Calculated properties

Al5N3As2 (#119), (100) face, 7.1 Å film
functional: r2SCAN+rVV10
remark: doubtful: it includes the strain energy of another functional's geometry
surface energy: 1.2 J/m²